{"formula": "NaFeAuI5", "sg": "No. 15", "xc": "r²SCAN+U+rVV10", "maximum spin moment within an atomic sphere [μB]": 3.80}
{"formula": "TiRhZn", "sg": "No. 99", "xc": "r2SCAN meta-GGA", "maximum spin moment within an atomic sphere [μB]": 0.62}